Calculated properties

SrRu2Si2 (space group I4/mmm) by vdW-DF2 => near-Fermi-level density of states (DOS, window half-width ≈ 0.4 eV) 0.433 states/eV per atom
Se₈Sn₃Ti (space group P2/m, No. 10), uniaxial [100] strain of +3.6%, laterally clamped by LDA => near-Fermi-level density of states (DOS, window half-width ≈ 0.4 eV) 0.311 states/eV per atom
Cd₂GeRh₂ (space group C2/m, No. 12) by r²SCAN => near-Fermi-level density of states (DOS, window half-width ≈ 0.4 eV) 0.405 states/eV per atom, ω_max(Γ) of the simulation cell 323.9 cm⁻¹
TiW2N3 (space group P63mc) by HSE06 => near-Fermi-level density of states (DOS, window half-width ≈ 0.4 eV) 0.415 states/eV per atom
As₂LiNi₂ (space group Fmmm, No. 69) by r²SCAN => near-Fermi-level density of states (DOS, window half-width ≈ 0.4 eV) 0.559 states/eV per atom, ω_max(Γ) of the simulation cell 270.0 cm⁻¹
Au₂CuNb₃Zn₆ (space group Cmmm, No. 65), -3.6% strain applied along the [010] axis by HSE06 => near-Fermi-level density of states (DOS, window half-width ≈ 0.4 eV) 0.335 states/eV per atom, uniaxial stress (tension positive) -2.599 GPa
AuCuHfTi (space group P4mm, No. 99) by WC => near-Fermi-level density of states (DOS, window half-width ≈ 0.4 eV) 0.567 states/eV per atom
CdFe₂Ti₈Zn (space group I4/mmm, No. 139), +0.75% strain applied along the [001] axis by PBEsol => near-Fermi-level density of states (DOS, window half-width ≈ 0.4 eV) 0.813 states/eV per atom, total energy per atom referenced to zero strain 0.315 meV/atom, uniaxial stress (tension positive) 0.752 GPa
Cr2Ru (space group Fd-3m) by HSE12s => near-Fermi-level density of states (DOS, window half-width ≈ 0.4 eV) 0.674 states/eV per atom
Fe₆Ge₂SiSn₃ (space group Immm, No. 71) by WC => near-Fermi-level density of states (DOS, window half-width ≈ 0.4 eV) 0.762 states/eV per atom
Nb2SiGeSe2 (space group P-4m2) by optB88-vdW => near-Fermi-level density of states (DOS, window half-width ≈ 0.4 eV) 0.466 states/eV per atom
Mg3InGe8 (space group R-3m) by HSE06 => near-Fermi-level density of states (DOS, window half-width ≈ 0.4 eV) 0.213 states/eV per atom